Mn substituting for Cu at the coincidence interface of Al-terminated θ-CuAl2(001) with TiN(001), one solute per 0.72 nm² of interface, lattice-matched at 1:4 surface cells with a 0° twist, mismatch strain of 0.3% and 0.3% taken up by TiN
functional: DFT-r2SCAN
remark: not checked against measurements; an idealized interface, with no sites tried inside the TiN
EFS^seg, bulk CuAl2 substitutional site to CuAl2 fracture surface (negative if bound): 0.19 eV

Mn substituting for Al at the coincidence interface of Al-terminated θ-CuAl2(001) with two sheets of graphene, 1 solute per 1.08 nm², 3:20 surface-cell coincidence, twist 15°, graphene strain 3.5% and -0.4%
functional: r2SCAN+rVV10
remark: not checked against measurements; an idealized interface, with no sites tried inside the graphene
EFS^seg, bulk CuAl2 substitutional site to CuAl2 fracture surface (negative if bound): 0.00 eV